First-principles data

Calculations on tetragonal Ti4NiRh (P4/mmm) with r2SCAN yield an ε2 at 0.5 eV excluding the intraband (Drude) term of 54, an ε2 at 0.75 eV excluding the intraband (Drude) term of 55, an ε2 at 1 eV excluding the intraband (Drude) term of 39, an ε2 at 1.25 eV excluding the intraband (Drude) term of 36, an ε2 at 1.5 eV excluding the intraband (Drude) term of 35 and an ε2 at 2 eV excluding the intraband (Drude) term of 31.

Calculations on AuBi (Fm-3m) with r2SCAN+rVV10 yield an ε2 at 0.5 eV excluding the intraband (Drude) term of 34, an ε2 at 0.75 eV excluding the intraband (Drude) term of 24, an ε2 at 1 eV excluding the intraband (Drude) term of 12, an ε2 at 1.25 eV excluding the intraband (Drude) term of 19, an ε2 at 1.5 eV excluding the intraband (Drude) term of 24 and an ε2 at 2 eV excluding the intraband (Drude) term of 27.

Calculations on BaPt2Ga2 (Fddd) with r2SCAN yield an ε2 at 3 eV excluding the intraband (Drude) term of 8.5 and an ε2 at 5 eV excluding the intraband (Drude) term of 6.3.

Calculations on Y2Si3 (Imm2) with r2SCAN yield an ε2 at 0.5 eV excluding the intraband (Drude) term of 30, an ε2 at 0.75 eV excluding the intraband (Drude) term of 36, an ε2 at 1 eV excluding the intraband (Drude) term of 28, an ε2 at 1.25 eV excluding the intraband (Drude) term of 22, an ε2 at 1.5 eV excluding the intraband (Drude) term of 19 and an ε2 at 2 eV excluding the intraband (Drude) term of 19.

Calculations on hexagonal Sr2Ag3In6 (P-62m) with r2SCAN yield an ε2 at 0.5 eV excluding the intraband (Drude) term of 46, an ε2 at 0.75 eV excluding the intraband (Drude) term of 71, an ε2 at 1 eV excluding the intraband (Drude) term of 58, an ε2 at 1.25 eV excluding the intraband (Drude) term of 40, an ε2 at 1.5 eV excluding the intraband (Drude) term of 20 and an ε2 at 2 eV excluding the intraband (Drude) term of 21.

With r2SCAN, we obtain for SrAgP (P-6m2) an ε2 at 0.5 eV excluding the intraband (Drude) term of 0.02, an ε2 at 0.75 eV excluding the intraband (Drude) term of 0.08, an ε2 at 1 eV excluding the intraband (Drude) term of 1.9, an ε2 at 1.25 eV excluding the intraband (Drude) term of 2.8, an ε2 at 1.5 eV excluding the intraband (Drude) term of 2.9 and an ε2 at 2 eV excluding the intraband (Drude) term of 4.0.

Calculations on orthorhombic Pd7Au3Zn2 (Fmmm) with r2SCAN yield an ε2 at 0.5 eV excluding the intraband (Drude) term of 74, an ε2 at 0.75 eV excluding the intraband (Drude) term of 44, an ε2 at 1 eV excluding the intraband (Drude) term of 33, an ε2 at 1.25 eV excluding the intraband (Drude) term of 26, an ε2 at 1.5 eV excluding the intraband (Drude) term of 21 and an ε2 at 2 eV excluding the intraband (Drude) term of 17.

Calculations on tetragonal Sc2Ni2Ag (P4/mbm) with r2SCAN yield an ε2 at 0.5 eV excluding the intraband (Drude) term of 73, an ε2 at 0.75 eV excluding the intraband (Drude) term of 48, an ε2 at 1 eV excluding the intraband (Drude) term of 39, an ε2 at 1.25 eV excluding the intraband (Drude) term of 29, an ε2 at 1.5 eV excluding the intraband (Drude) term of 20 and an ε2 at 2 eV excluding the intraband (Drude) term of 16.

Calculations on tetragonal RhZn2Al (I4/mmm) with r2SCAN yield an ε2 at 0.5 eV excluding the intraband (Drude) term of 7.0, an ε2 at 0.75 eV excluding the intraband (Drude) term of 6.1, an ε2 at 1 eV excluding the intraband (Drude) term of 9.1, an ε2 at 1.25 eV excluding the intraband (Drude) term of 17, an ε2 at 1.5 eV excluding the intraband (Drude) term of 14 and an ε2 at 2 eV excluding the intraband (Drude) term of 13.

With r2SCAN, we obtain for orthorhombic RhPt3Al2 (Pmc2_1) an ε2 at 3 eV excluding the intraband (Drude) term of 12 and an ε2 at 5 eV excluding the intraband (Drude) term of 6.7.

With r2SCAN, we obtain for tetragonal Sr2NiSn8 (P4/mmm) an ε2 at 0.5 eV excluding the intraband (Drude) term of 162, an ε2 at 0.75 eV excluding the intraband (Drude) term of 103, an ε2 at 1 eV excluding the intraband (Drude) term of 81, an ε2 at 1.25 eV excluding the intraband (Drude) term of 57, an ε2 at 1.5 eV excluding the intraband (Drude) term of 37 and an ε2 at 2 eV excluding the intraband (Drude) term of 22.

With r2SCAN, we obtain for orthorhombic MoPd2Pt3 (Cmmm) an ε2 at 0.5 eV excluding the intraband (Drude) term of 114, an ε2 at 0.75 eV excluding the intraband (Drude) term of 83, an ε2 at 1 eV excluding the intraband (Drude) term of 60, an ε2 at 1.25 eV excluding the intraband (Drude) term of 51, an ε2 at 1.5 eV excluding the intraband (Drude) term of 55 and an ε2 at 2 eV excluding the intraband (Drude) term of 45.

Calculations on monoclinic La4PdIn (C2/c) with r2SCAN yield an ε2 at 3 eV excluding the intraband (Drude) term of 8.2 and an ε2 at 5 eV excluding the intraband (Drude) term of 5.5.

With r2SCAN+rVV10, we obtain for tetragonal BaAgBi2 (P4/nmm) an ε2 at 0.5 eV excluding the intraband (Drude) term of 56, an ε2 at 0.75 eV excluding the intraband (Drude) term of 20, an ε2 at 1 eV excluding the intraband (Drude) term of 5.6, an ε2 at 1.25 eV excluding the intraband (Drude) term of 3.5, an ε2 at 1.5 eV excluding the intraband (Drude) term of 3.1 and an ε2 at 2 eV excluding the intraband (Drude) term of 3.0.

With r2SCAN, we obtain for monoclinic La7Pt5 (C2/m) an ε2 at 3 eV excluding the intraband (Drude) term of 5.4 and an ε2 at 5 eV excluding the intraband (Drude) term of 7.6.

With r2SCAN, we obtain for orthorhombic CuInTiSe2S (Cmcm) an ε2 at 3 eV excluding the intraband (Drude) term of 9.1 and an ε2 at 5 eV excluding the intraband (Drude) term of 8.2.

With r2SCAN, we obtain for Nb2BP (P63/mmc) an ε2 at 3 eV excluding the intraband (Drude) term of 16 and an ε2 at 5 eV excluding the intraband (Drude) term of 14.

With r2SCAN, we obtain for tetragonal MgTa2Pd9 (I4/mmm) an ε2 at 3 eV excluding the intraband (Drude) term of 27 and an ε2 at 5 eV excluding the intraband (Drude) term of 6.9.

With r2SCAN, we obtain for monoclinic Ba3Mg7Zn4 (C2/m) an ε2 at 0.5 eV excluding the intraband (Drude) term of 110, an ε2 at 0.75 eV excluding the intraband (Drude) term of 62, an ε2 at 1 eV excluding the intraband (Drude) term of 41, an ε2 at 1.25 eV excluding the intraband (Drude) term of 35, an ε2 at 1.5 eV excluding the intraband (Drude) term of 26 and an ε2 at 2 eV excluding the intraband (Drude) term of 14.

Calculations on orthorhombic EuAg5In (Pnma) with r2SCAN yield an ε2 at 0.5 eV excluding the intraband (Drude) term of 116, an ε2 at 0.75 eV excluding the intraband (Drude) term of 65, an ε2 at 1 eV excluding the intraband (Drude) term of 45, an ε2 at 1.25 eV excluding the intraband (Drude) term of 32, an ε2 at 1.5 eV excluding the intraband (Drude) term of 23 and an ε2 at 2 eV excluding the intraband (Drude) term of 13.

Calculations on cubic TaNb6Ir (Pm-3) with r2SCAN yield an ε2 at 0.5 eV excluding the intraband (Drude) term of 146, an ε2 at 0.75 eV excluding the intraband (Drude) term of 89, an ε2 at 1 eV excluding the intraband (Drude) term of 60, an ε2 at 1.25 eV excluding the intraband (Drude) term of 49, an ε2 at 1.5 eV excluding the intraband (Drude) term of 36 and an ε2 at 2 eV excluding the intraband (Drude) term of 36.

With r2SCAN+rVV10, we obtain for monoclinic P2Te (C2/m) an ε2 at 3 eV excluding the intraband (Drude) term of 11 and an ε2 at 5 eV excluding the intraband (Drude) term of 14.

Calculations on orthorhombic MnNi4Pt (Cmmm) with r2SCAN yield an ε2 at 3 eV excluding the intraband (Drude) term of 15 and an ε2 at 5 eV excluding the intraband (Drude) term of 5.6.

With r2SCAN, we obtain for tetragonal Ba2RhZn4 (I4/mmm) an ε2 at 3 eV excluding the intraband (Drude) term of 7.3 and an ε2 at 5 eV excluding the intraband (Drude) term of 6.1.

Calculations on tetragonal Pd4CuAl5 (P4/mmm) with r2SCAN yield an ε2 at 3 eV excluding the intraband (Drude) term of 11 and an ε2 at 5 eV excluding the intraband (Drude) term of 5.2.

With r2SCAN, we obtain for IrPd2Zn4 (I4/mmm) an ε2 at 0.5 eV excluding the intraband (Drude) term of 20, an ε2 at 0.75 eV excluding the intraband (Drude) term of 15, an ε2 at 1 eV excluding the intraband (Drude) term of 12, an ε2 at 1.25 eV excluding the intraband (Drude) term of 18, an ε2 at 1.5 eV excluding the intraband (Drude) term of 18 and an ε2 at 2 eV excluding the intraband (Drude) term of 15.

Calculations on orthorhombic Hf3Ni5 (Cmcm) with r2SCAN yield an ε2 at 3 eV excluding the intraband (Drude) term of 14 and an ε2 at 5 eV excluding the intraband (Drude) term of 8.7.

Calculations on orthorhombic Pd8Al2Sb (Imm2) with r2SCAN yield an ε2 at 0.5 eV excluding the intraband (Drude) term of 75, an ε2 at 0.75 eV excluding the intraband (Drude) term of 39, an ε2 at 1 eV excluding the intraband (Drude) term of 26, an ε2 at 1.25 eV excluding the intraband (Drude) term of 19, an ε2 at 1.5 eV excluding the intraband (Drude) term of 20 and an ε2 at 2 eV excluding the intraband (Drude) term of 18.

With r2SCAN, we obtain for monoclinic IrSnAs (P2_1/c) an ε2 at 3 eV excluding the intraband (Drude) term of 18 and an ε2 at 5 eV excluding the intraband (Drude) term of 12.

With r2SCAN+rVV10, we obtain for monoclinic LaY2ScBi4 (P2/m) an ε2 at 0.5 eV excluding the intraband (Drude) term of 3.8, an ε2 at 0.75 eV excluding the intraband (Drude) term of 2.9, an ε2 at 1 eV excluding the intraband (Drude) term of 16, an ε2 at 1.25 eV excluding the intraband (Drude) term of 16, an ε2 at 1.5 eV excluding the intraband (Drude) term of 15 and an ε2 at 2 eV excluding the intraband (Drude) term of 14.

With r2SCAN, we obtain for tetragonal Sr2Rh3AgSn4 (P-4m2) an ε2 at 0.5 eV excluding the intraband (Drude) term of 97, an ε2 at 0.75 eV excluding the intraband (Drude) term of 48, an ε2 at 1 eV excluding the intraband (Drude) term of 29, an ε2 at 1.25 eV excluding the intraband (Drude) term of 21, an ε2 at 1.5 eV excluding the intraband (Drude) term of 13 and an ε2 at 2 eV excluding the intraband (Drude) term of 11.

With r2SCAN, we obtain for tetragonal BaPt2In2 (P4/nmm) an ε2 at 3 eV excluding the intraband (Drude) term of 8.0 and an ε2 at 5 eV excluding the intraband (Drude) term of 5.1.